Computed values

Compound; Case; Theory; Remark; Ratio of mid-film to bulk polar displacement along the bulk polar direction [%]; Magnitude of the cation off-centring relative to the anions, parallel to the surface, at the centre of the film [angstrom]; Absolute out-of-plane polar displacement of the cations with respect to the anions at mid-film [angstrom]
free-standing (100) slab of polar orthorhombic (Pca21) ZrO2 with 6 cation layers; polar axis [001], H2O-covered surfaces (3 H2O/26 Å² each); r2SCAN+rVV10; not checked against measurements; 101; 0.292; 0.000